First-principles data

β-phase Si3N4 (0001) surface with areal densities of 6.0 NH2/nm² and 6.0 NH/nm², band of the scissor of NH2 bonded to Hf and Si (3 modes per cell) at the reacting site before the step N-HfCl3* + NH3 → N-HfCl2(NH2)* + HCl (earlier: HfCl4 binds at N-H and loses Cl as HCl), 1.5 nm² cell
functional: DFT-PBEsol
remark: not checked against measurements
infrared intensity (per cell, field normal to the surface): 26 km/mol